We ran r²SCAN+rVV10 on vacancy-compensated Sr-doped Pca2₁ ZrO2, Sr on 3.12% of cation sites and vacancies on 1.56% of O sites ((001)-oriented film at -2% biaxial strain, single Zr31SrO63 special quasirandom structure) and found that its mean Bader charge of Sr is 1.59 e, its mean Bader charge of Zr is 2.68 e and its mean Bader charge of O is -1.34 e.